Ti7Co (space group Im-3m) was studied in DFT-r2SCAN, where its energy of formation equals 0.08 eV per atom. In6GaP2Sb5 (space group R3m) was studied in DFT-PBEsol, where its energy of formation equals -0.05 eV per atom. Sc6As3Sb2Bi (space group C2/m) was studied in SevenNet-0 (machine-learned potential), where its energy of formation equals -1.15 eV per atom. Within PET-OMat-S (machine-learned potential), Al4N3P (space group R3m) is found to have an energy of formation of -1.01 eV per atom. InGeP (space group P63mc) was studied in DFT-HSE06 (remark: doubtful: it includes the strain energy of another functional's geometry), where its energy of formation equals 0.10 eV per atom. Within DFT-r2SCAN, ordered ScP0.5As0.5 (space group R-3m) is found to have an energy of formation of -1.65 eV per atom. Mg5SSeTe3 (space group R3m) was studied in MACE-MPA-0 (machine-learned potential), where its energy of formation equals -1.03 eV per atom. MgGe2I6 (space group C2/m) was studied in rev-vdW-DF2, where its energy of formation equals -0.89 eV per atom. Zn3Hg5Se4Te4 (space group Cm) was studied in DFT (LDA) (remark: doubtful: it includes the strain energy of another functional's geometry), where its energy of formation equals -0.23 eV per atom. Within DFT-r2SCAN, Sn2BiSbTe5 (space group Cmc21) is found to have an energy of formation of -0.12 eV per atom. Within DFT-HSE06, Ag2CdGeS3Te (space group Cm) is found to have an energy of formation of -0.37 eV per atom. Within PET-OMat-S (machine-learned potential), Mn2Co3Al (space group Cmmm) is found to have an energy of formation of -0.25 eV per atom.